Calculated properties

We ran r2SCAN on PBEsol geometries on antisite disorder in Co2Si in Pnma (long-range order parameter 0.91, where 1 is ordered and 0 random, begun with parallel moments) (remark: any ferromagnetism of this host is weak, and may not be real; this functional tends to overestimate metals' moments) and found that its mean absolute value of the on-site magnetic moments m_i is 0.59 μ_B and its maximum absolute atomic magnetic moment is 2.07 μ_B. We ran LDA on PBEsol geometries on O atoms dispersed at random in the lattice interstices of CoSi in P213 (6.2 per 100 lattice sites, begun with parallel moments) and found that its mean absolute value of the on-site magnetic moments m_i is 0.00 μ_B and its maximum absolute atomic magnetic moment is 0.25 μ_B. When random vacancies on the Al sublattice of CoAl in Pm-3m (6.1 per 100 lattice sites, or 12% of the Al sites, begun with parallel moments) is calculated with DFT (PBEsol) (remark: not fully relaxed), the mean absolute value of the on-site magnetic moments m_i is 0.03 μ_B and the maximum absolute atomic magnetic moment is 1.31 μ_B.